[RPBE + transition-state theory with a kT/h prefactor] an As dangling bond (backed by one As, one Ga and one In) near the interface of Al2O3 on As-terminated In0.5Ga0.5As(001), 1.4 Å into the In0.5Ga0.5As from interface 2, the lower As-terminated (001) face of In0.5Ga0.5As against Al2O3, total charge 0, reaction: As-H + H′2 → As-H′ + HH′ (remark: one path at one site in one model; an end point may not be fully relaxed; more than one step, with one saddle converged; not checked against measurements): log10 of the ZPE-corrected reverse rate constant in s⁻¹ at 125 °C = 6.0, log10 of the ZPE-corrected reverse rate constant in s⁻¹ at 400 °C = 9.1
[HISS + transition-state theory with a kT/h prefactor] O vacancy near the interface of SiO2 on a Si0.75Ge0.25(001) layer strained to the Si lattice, 5.7 Å into the amorphous SiO2 from interface 1, total charge 0, reaction: Si-Si + a free H atom → Si• + H-Si, or a bridge of H (remark: one path at one site in one model; may include a change elsewhere in the stack; not checked against measurements): log10 of the ZPE-corrected reverse rate constant in s⁻¹ at 125 °C = -11.0, log10 of the ZPE-corrected reverse rate constant in s⁻¹ at 400 °C = -1.0